Calculated properties

## pyrite-type manganese ditelluride
r2SCAN+rVV10 results
density: 6.28 g/cm³
formation energy ΔE_cp relative to the most competing phases: -16 meV/atom
atomisation energy per atom: 3.23 eV/atom
N(E_F): 0.05 per eV per atom
experiment: density 6.15 g/cm³ (from lattice constant)

## F4 Fe1 Na4 O1 (I4/mmm, tetragonal)
HSE06 results
computed band-gap energy: 3.06 eV

## HgV₂O₆ (mercury(II) metavanadate) (C2/m, monoclinic)
r2SCAN+rVV10 results
density: 6.11 g/cm³
formation energy ΔE_cp relative to the most competing phases: 6 meV/atom
atomisation energy per atom: 5.17 eV/atom

## rhombohedral caesium lead fluoride
r2SCAN results
net spin moment: 0.00 μB per atom

## Mn1 Nb1 O6 Sb1 (P4̄2₁m, tetragonal)
r2SCAN+U results
mean atomic volume: 11.8 Å^3/atom

## In1 Rh2 Ti2 (P4/mbm, tetragonal)
r2SCAN results
computed band-gap energy: 0.00 eV

## Ca1 Fe3 O5 (Cmcm, orthorhombic)
r2SCAN+U results
computed smallest direct gap: 1.51 eV

## Pt1 S6 Sn2 (P3̄1m, trigonal)
r2SCAN results
net spin moment: 0.00 μB per atom

## K2AgFeBr6 (P21/c)
r2SCAN+rVV10 results
density: 4.22 g/cm³
formation energy ΔE_cp relative to the most competing phases: 13 meV/atom
atomisation energy per atom: 3.05 eV/atom

## Be2 C2 S1 Sc2 (R3̄m, rhombohedral)
r2SCAN results
computed smallest direct gap: 1.63 eV

## Mo9P (Cmcm)
PBE results
net spin moment: 0.00 μB per atom

## Rh1 Tc3 (Pmm2, orthorhombic)
r2SCAN results
mean atomic volume: 14.0 Å^3/atom

## Gd2 In8 Os1 (P4/mmm, tetragonal)
r2SCAN results
maximum on-site magnetic moment: 7.19 Bohr magnetons
magnetization: 0.00 T
absolute DOS spin polarization at E_F: 0.0 %
ferromagnetic stabilization energy relative to the lowest competing magnetic order: -16 meV per magnetic atom

## C1 Si3 Zr5 (P6₃/mcm, hexagonal)
PBE results
formation enthalpy: -0.88 eV/atom

## MoSi2-type Ti₂Zn
r2SCAN results
mean atomic volume: 16.1 Å^3/atom

## As3 Ba1 K1 Mg3 (Pmmn, orthorhombic)
r2SCAN+rVV10 results
mean atomic volume: 27.1 Å^3/atom

## Mg1 P4 Rh6 (P6̄m2, hexagonal)
r2SCAN results
density: 8.42 g/cm³
formation energy ΔE_cp relative to the most competing phases: 32 meV/atom
atomisation energy per atom: 5.16 eV/atom
N(E_F): 0.40 per eV per atom

## Al2 Sb2 Te3 Zn3 (Imm2, orthorhombic)
r2SCAN+rVV10 results
mean atomic volume: 28.5 Å^3/atom

## Mo3B (P422)
r2SCAN results
bulk modulus K: 277 GPa

## SCl₄ (sulfur(IV) chloride) (P3m1, trigonal)
rev-vdW-DF2 results
net spin moment: 0.00 μB per atom

## LiFeF3 (Cc)
r2SCAN+U results
computed smallest direct gap: 3.45 eV

## Co1 Li2 S2 (P4₂/nmc, tetragonal)
r2SCAN+rVV10 results
formation enthalpy: -0.99 eV/atom

## Cu3Be2Zn (P4/mmm)
PET-MAD corrected by r2SCAN results
volumetric enthalpy of fusion (based on cold-crystal density): 1.93 kJ/cm³

## Mo2 O7 Sr1 (Pccm, orthorhombic)
r2SCAN results
computed smallest direct gap: 4.06 eV